Computed values

triclinic Na₂AsPS₄ (space group No. 1), +2% [001] uniaxial strain, lateral dimensions fixed by DFT-PBEsol → static ε_r 8.4